Computed values

vapor-phase ligand metathesis of BCl3 with Al(C2H5)3 giving BCl2CH2CH3 and Al(C2H5)2Cl by PBE0-D3(BJ)//ωB97X-D3(BJ) (remark: not checked against measurements) => enthalpy barrier at 298 K with respect to the free reactants on the singlet potential energy surface -9.3 kJ mol⁻¹
amorphous-phase InGaZnO4, O atom (bonded to 2 In, 1 Ga and 1 Zn; 3.88 Å from the defect) at an O vacancy holding one H (charge -1; as H on metal; the missing O was bonded to 1 In, 1 Ga and 1 Zn; nearest metals In at 1.6 Å, Ga at 1.7 Å, Zn at 2.5 Å, Zn at 2.7 Å and Ga at 3.7 Å) by HSE06 on r2SCAN geometries (remark: such values missed their lab check; a learned potential made the glass; metals trap two of the electrons, and in HSE06 such forms are almost never as stable as charge +1) => C_Q(¹⁷O) -3.61 MHz
hexagonal CGe3Mo5 (P63/mcm), r2SCAN-relaxed structure by LAK => specific Sharvin conductance, (0001) plane 0.685 ×10¹⁵ S/m², specific Sharvin conductance, (10-10) plane 0.340 ×10¹⁵ S/m², specific Sharvin conductance, (11-20) plane 0.346 ×10¹⁵ S/m², specific Sharvin conductance, (10-11) plane 0.570 ×10¹⁵ S/m²
(2×2)-O/Ru(0001) (0.25 ML, hcp hollow), Al atom (bonded to 3 N, and to O of the surface) of intact adsorbed Al(NMe2)3, adsorbed at an areal density of 0.99/nm² by r2SCAN ΔSCF on r2SCAN+rVV10 geometries (remark: not checked against measurements) => core-level Al 2p3/2 binding-energy shift (relative to Al bonded to 3 N in gaseous Al(NMe2)3, after adding the adsorbate-free surface's work function) -0.45 eV, initial-state part of the Al 2p3/2 shift (relative to Al bonded to 3 N in gaseous Al(NMe2)3, after adding the adsorbate-free surface's work function) 1.45 eV, final-state (screening) part of the Al 2p3/2 shift (relative to Al bonded to 3 N in gaseous Al(NMe2)3, after adding the adsorbate-free surface's work function) -1.90 eV
the gas-phase dissociative electron attachment e⁻ + ZnEt(OiPr) → Zn(OiPr) + C2H5⁻ by r2SCAN-D4//ωB97X-D3(BJ) (remark: not checked against measurements) => thermochemical threshold Eth(0 K) 3.15 eV
α-Al2O3 (R-3c), Si–O defect pair (Si_{Al}–O_{i}), lowest-energy configuration for each charge state by HSE06 (remark: not checked against measurements) => shift of the defect formation energy on -1.5% hydrostatic volume change, q = -3, Fermi level pinned at the valence band maximum 511 meV, shift of the defect formation energy on +1.5% hydrostatic volume change, q = -3, Fermi level pinned at the valence band maximum -518 meV, change in defect formation energy at -2% biaxial strain in the (001) plane for charge state -3, with the Fermi level at the VBM 1214 meV, change in defect formation energy at +2% biaxial strain in the (001) plane for charge state -3, with the Fermi level at the VBM -1866 meV, change in defect formation energy at -1% strain under uniaxial stress along [100] for charge state -3, most favorable orientation, Fermi level at the VBM 250 meV, change in defect formation energy at +1% strain under uniaxial stress along [100] for charge state -3, most favorable orientation, Fermi level at the VBM -352 meV
SiH4 adsorbed on Ni-terminated δ-Ni2Si(100) (axes b < a < c) precovered with 1.9 (EtCp) per nm², 1.57 nm² surface supercell by rev-vdW-DF2 (remark: it may split as it lands) => net QTAIM charge on the adsorbate -0.05 e, change in work function due to adsorption 0.27 eV, highest harmonic vibrational frequency of the adsorbate 2107 cm-1
otherwise hydrogen-covered silicon (001)-(2×1) surface with SB steps in the rebonded configuration, reaction Ge2H6(g) → GeH3* + GeH3* (dissociative adsorption) at the two atoms of the upper terrace's last dimer (bare Si and bare Si), surface cell area 4.73 nm² by HSE06-D3(BJ)//r2SCAN+rVV10 (remark: not checked against measurements) => adsorption energy before reaction (negative if bound) -0.54 eV, energy of the product at the best site found, relative to the separated reactants -2.72 eV
uncovered (111) face of iridium, Zn atom (in CH3Zn; bonded to C, and to 3 Ir of the surface) of reacted ZnMe2 (split into CH3Zn (on Ir) and CH3 (on Ir)), adsorbed at an areal density of 0.98/nm² by RPBE ΔSCF on r2SCAN+rVV10 geometries (remark: its lab check passed, but had no case like this; its calibration, in a metal, may not carry over; other products may be lower) => Zn 2p3/2 core-electron binding energy (CEBE) from EF on a scale anchored to one measured line 1020.79 eV
A-type La2O3, oxygen divacancy (VO–VO), charge -2, spin 1, on the O site with 6 La at a mean 2.73 Å and the O site with 4 La at a mean 2.39 Å, about Cs symmetry, nucleus: La with 7 O at 2.32 to 2.74 Å, 6.64 Å from the atom with the most spin, mean of 2 alike by DD-PBE0 on HSE06 geometries (remark: hardly checked against measurements for such a metal; the orbital term is left out, and may be large; the isotropic part lacks core polarization) => isotropic part of the ¹³⁹La hyperfine tensor 9.74 MHz, ¹³⁹La dipolar hyperfine term A_dip (A∥ = A_iso + 2A_dip) -0.16 MHz
reaction SbO2Cl(g) + e⁻ → SbOCl⁻(g) + O(g) by r2SCAN-D4//ωB97X-D3(BJ) (remark: not checked against measurements) => thermochemical threshold Eth(0 K) 0.35 eV
CH3N* ⟶ CH3* + N* at the Si-terminated (011) facet of IrSi (lattice constants b < a < c) by RPBE//rev-vdW-DF2 => transition-state energy relative to the adsorbed reactant 2.13 eV
CH3NN on the (111) surface of platinum by r2SCAN+rVV10//rev-vdW-DF2 (remark: the same calculation in rev-vdW-DF2 missed its lab check) => ΔE_form with CH4, NH3 and H2 gases as the energy reference 2.46 eV
a-In-Ga-O (cation ratio In:Ga = 3:1), O atom (bonded to 3 In; to 4 In without the defect; 3.24 Å from the defect) at an O vacancy holding one H (charge -1; as H on metal; the missing O was bonded to 3 In and 1 Ga; nearest metals Ga at 1.3 Å, In at 1.7 Å, In at 2.6 Å, In at 2.6 Å and In at 3.7 Å) by r²SCAN (remark: not checked against measurements; a learned potential made the glass; metals trap two of the electrons, and in HSE06 such forms are almost never as stable as charge +1; without the cell's charged background, about 0.2 eV higher per unit of positive charge; with the core hole its sign may differ) => O 1s binding energy shift in the initial-state approximation, relative to the O mean in the pristine film -0.07 eV, initial-state contribution to the O 1s binding energy shift, referenced to the same atom with no defect present -0.19 eV
the gas-phase oxidative addition IrCl3 + SiH4 → IrH(SiH3)Cl3 by ωB97M-V//ωB97X-D3(BJ) (remark: this method missed its lab check on activation energies; spin-contaminated; a lower saddle may exist; strong spin-orbit coupling is left out) => singlet TS enthalpy at 298 K with respect to the isolated reactants (step 2 of 2) -86.0 kJ mol⁻¹
t-ZrO2:Al (P42/nmc) with 6.25% Al on the cation sublattice and 1.56% charge-compensating V_O on the O sublattice, zero stress, one Zr30Al2O63 special quasirandom structure (SQS) by PBEsol (remark: the same calculation in r2SCAN+rVV10 missed its lab check) => ΔE vs. Pca2_1 0.0 meV per formula unit
Cu/TiN/Cu via interface, fcc Cu(111) on both sides, with 7 atomic planes of Ti-terminated rock-salt TiN(111), stacking sequence from the bottom, 13:9:13 surface-cell match, coherency strain at most 1%, relative azimuthal rotation of close-packed rows between neighbours 14° then 14°, untwinned leads of identical orientation by r2SCAN + Landauer transport (remark: this method missed its lab check on sharp joins of pure metals; an idealized interface) => specific resistance 3.88 fΩ m², 1 − T̄ (T̄ = mean electron transmission probability) 81.2 %, Landauer G/A 0.2093 ×10¹⁵ S/m²
amorphous indium gallium zinc oxide with an atomic ratio of In:Ga:Zn = 1:2:1, In atom (with a share of the trapped electrons; neighbours O at 2.16, 2.16 and 2.17 Å; nearest metal Ga at 2.75 Å; 1.55 Å from the defect) at an O vacancy (charge 0; the missing O was bonded to 1 In and 2 Ga; nearest metals In at 1.6 Å, Ga at 1.7 Å, Ga at 2.1 Å, Ga at 3.5 Å and Ga at 3.7 Å) by LAK ΔSCF on r2SCAN geometries (remark: not checked against measurements; a learned potential made the glass) => ΔEB(In 3d) with respect to the pristine-film In average -0.75 eV
monoclinic HfO2, Ti–vacancy defect pair (TiHf–VO), charge +1, spin 1/2, on the O site with 3 Hf at a mean 2.08 Å, about C1 symmetry, nucleus: Ti with 6 O at 1.96 to 2.28 Å, part of the defect and with the most spin by HSE06 (remark: transition-metal guests' couplings missed their lab check; much of the isotropic part may be the PAW potential's error; the orbital term is left out, and may be large) => ⁴⁷Ti isotropic hyperfine coupling constant 25.9 MHz
cubic Ni3Si (Pm-3m), nitrogen trapped by the nickel vacancy, nearest neighbors of N: 5 Ni by PBEsol on rescaled r2SCAN geometries (remark: not checked against measurements) => Eb of interstitial N to the vacancy (no ZPE, Eb > 0 for attraction) 0.85 eV, Eb(N–vacancy) for interstitial N (positive = bound, incl. r²SCAN ZPE) 0.86 eV
gas-phase dissociative electron attachment e⁻ + MoCl3(OMe) → MoCl2(OMe)⁻ + Cl by PBE0-D3(BJ)//ωB97X-D3(BJ) (remark: not checked against measurements) => thermochemical threshold Eth(0 K) 1.77 eV
Ca in place of Pb at the head-to-tail 90° domain wall on (101) in tetragonal PbTiO3, charge 0, defect at (0, 0, 0) of the non-polar parent's cell, one defect per 89 Å² of wall by r2SCAN+rVV10 (remark: not checked against measurements) => binding energy of the defect to the domain wall, positive for attraction 0.002 eV, energy difference between the two domains (absolute value) 0.000 eV
NO2 adsorbed on α-cristobalite SiO2(101) with 4.9 single silanols per nm², coverage 0.61 per nm², intact by r2SCAN+rVV10 => length of the shortest O-H···O H-bond, measured from the surface H atom to the acceptor 2.07 angstrom, largest change in N-O bond length on adsorption 0.007 angstrom
monoclinic O2Zr (P21/c), Ge on the Zr site (GeZr), μ_tot(q = 0) = 0 μB, μ_tot(q = -1) = 1 μB by HSE06 (remark: one charge is never the lowest (negative U); the host also self-traps holes; such energies were too low in their lab check) => vertical PL energy, valence band hole captured by the defect at q = -1 2.08 eV